DFT results

reconstructed OH-terminated amorphous SiO2, recoil ejection of Si(OH) from the surface, Si(OH) recoiling as a unit along the outward normal, bound to the surface by 3 Si–O bonds, its Si initially 1.69 Å below the uppermost atom, 1.45 nm² supercell at 0 K by r2SCAN (remark: a learned potential made the glass) -> mean d_Si-O to the surface prior to the kick 1.63 Å, d_Si–O (intragroup, before kick) 1.62 Å, d_O–H (intragroup, before kick) 0.96 Å, initial net Bader charge of the group 2.43 e, QTAIM charge of the kicked Si atom prior to the kick 3.22 e, average Bader charge on the bonded O neighbours prior to recoil -1.61 e